Simulation summary

- Sc3Au4 (#139): HSE06 hybrid DFT volume 19.5 Å³/atom